Calculated properties

Compound; System; Functional; Remark; Result
bond scission of adsorbed SiN(CH3)2 that gives N(CH3)2* and Si* on molybdenum (321); -; harmonic transition-state theory on rev-vdW-DF2; this method missed its lab check on barriers; "log₁₀ of the forward rate constant kf (s⁻¹) at 200 °C 8.9; log₁₀ of the forward rate constant kf (s⁻¹) at 300 °C 9.7; log₁₀ of the forward rate constant kf (s⁻¹) at 400 °C 10.2; log10 of the reverse reaction rate per site in s⁻¹ at unit coverages and 300 °C 1.9"
reaction Ru(PhEt)(chd)* + O* → Ru(cyclo[CH2CHCHCHCHCH])(PhEt)* + OH* on Ru(0001) precovered with 5.0 O per nm²; 1.59 nm² cell, PhEt: ethylbenzene, chd: 1,3-cyclohexadiene; harmonic transition-state theory on rev-vdW-DF2; "this method missed its lab check on clean surfaces' barriers; may be too fast, as any rise to the separated fragments isn't counted"; "log10 of the forward rate constant in s⁻¹ at 200 °C, per site at unit coverages -6.5; log10 of the forward rate constant in s⁻¹ at 300 °C, per site at unit coverages -3.0; log10 of the forward rate constant in s⁻¹ at 400 °C, per site at unit coverages -0.6"